DFT results

Q: What does r²SCAN give for NiPdSe3 (space group P2_1/m, no. 11)?
A: The mean net atomic charge of Ni from Bader analysis is 0.40 e, the mean net atomic charge of Pd from Bader analysis is 0.23 e and the mean net atomic charge of Se from Bader analysis is -0.21 e.

Task: estimate the r2SCAN+rVV10 result for CsK3Zn4Cl12 (space group R32).
Answer: mean net atomic charge of Cs from Bader analysis 0.90 e, mean net atomic charge of K from Bader analysis 0.87 e, mean net atomic charge of Zn from Bader analysis 1.16 e and mean net atomic charge of Cl from Bader analysis -0.68 e

Task: estimate the r²SCAN result for Fe5Zn2Ga (space group I4/mmm, no. 139).
Answer: mean net atomic charge of Fe from Bader analysis 0.06 e, mean net atomic charge of Zn from Bader analysis -0.10 e and mean net atomic charge of Ga from Bader analysis -0.10 e

Task: estimate the r²SCAN result for La3Ir2Ga2 (space group Pbcm).
Answer: mean net atomic charge of La from Bader analysis 1.33 e, mean net atomic charge of Ir from Bader analysis -1.57 e and mean net atomic charge of Ga from Bader analysis -0.43 e

Q: What does r²SCAN give for Pd3Ag2Al (space group Cmmm, no. 65)?
A: The mean net atomic charge of Pd from Bader analysis is -0.66 e, the mean net atomic charge of Ag from Bader analysis is 0.05 e and the mean net atomic charge of Al from Bader analysis is 1.88 e.

Q: What does r²SCAN give for Nb6MoPt (space group I4/mmm, no. 139)?
A: The mean net atomic charge of Nb from Bader analysis is 0.37 e, the mean net atomic charge of Mo from Bader analysis is -0.45 e and the mean net atomic charge of Pt from Bader analysis is -1.76 e.

Q: What does r2SCAN+U give for MgMn4O8 (space group R-3m, no. 166)?
A: The mean net atomic charge of Mg from Bader analysis is 1.77 e, the mean net atomic charge of Mn from Bader analysis is 1.86 e and the mean net atomic charge of O from Bader analysis is -1.15 e.

Q: What does r2SCAN+rVV10 give for Sr2AgAuSb2 (space group P-6m2, no. 187)?
A: The mean net atomic charge of Sr from Bader analysis is 1.45 e, the mean net atomic charge of Ag from Bader analysis is -0.40 e, the mean net atomic charge of Au from Bader analysis is -0.88 e and the mean net atomic charge of Sb from Bader analysis is -0.81 e.

Q: What does r²SCAN give for SrPt5Si2 (space group Immm)?
A: The mean net atomic charge of Sr from Bader analysis is 1.43 e, the mean net atomic charge of Pt from Bader analysis is -0.83 e and the mean net atomic charge of Si from Bader analysis is 1.37 e.

Q: What does r²SCAN give for Pd6Al5 (space group Immm, no. 71)?
A: The mean net atomic charge of Pd from Bader analysis is -1.54 e and the mean net atomic charge of Al from Bader analysis is 1.85 e.

Q: What does r²SCAN give for Pd10Au11Sn3 (space group P4mm, no. 99)?
A: The mean net atomic charge of Pd from Bader analysis is -0.22 e, the mean net atomic charge of Au from Bader analysis is -0.04 e and the mean net atomic charge of Sn from Bader analysis is 0.87 e.

Task: estimate the r2SCAN+rVV10 result for C5H4CoNO3P (space group P2_1/c, no. 14).
Answer: mean net atomic charge of N from Bader analysis -1.36 e, mean net atomic charge of H from Bader analysis 0.11 e, mean net atomic charge of Co from Bader analysis 1.38 e, mean net atomic charge of C from Bader analysis 0.07 e, mean net atomic charge of P from Bader analysis 3.71 e and mean net atomic charge of O from Bader analysis -1.51 e

Q: What does r2SCAN+U give for Li5CrCl8 (space group Cmmm)?
A: The mean net atomic charge of Li from Bader analysis is 0.91 e, the mean net atomic charge of Cr from Bader analysis is 1.66 e and the mean net atomic charge of Cl from Bader analysis is -0.78 e.

Task: estimate the r²SCAN result for MgMnIr4Ga2 (space group P4/mmm).
Answer: mean net atomic charge of Mg from Bader analysis 1.63 e, mean net atomic charge of Mn from Bader analysis 0.99 e, mean net atomic charge of Ir from Bader analysis -1.05 e and mean net atomic charge of Ga from Bader analysis 0.79 e

Q: What does r²SCAN give for Ti2FeNi9 (space group P4/mmm, no. 123)?
A: The mean net atomic charge of Ti from Bader analysis is 1.45 e, the mean net atomic charge of Fe from Bader analysis is 0.55 e and the mean net atomic charge of Ni from Bader analysis is -0.38 e.

Task: estimate the r2SCAN+rVV10 result for Cd3Ge5Cl16 (space group Cm, no. 8).
Answer: mean net atomic charge of Cd from Bader analysis 1.22 e, mean net atomic charge of Ge from Bader analysis 1.18 e and mean net atomic charge of Cl from Bader analysis -0.60 e